When CdMg<sub>2</sub>S<sub>2</sub>Se [Cmc2<sub>1</sub>, No. 36] is calculated with DFT (PBEsol), the shear sound speed (polycrystalline) is 2.183 km/s and the Debye temperature (elastic) is 252.7 K.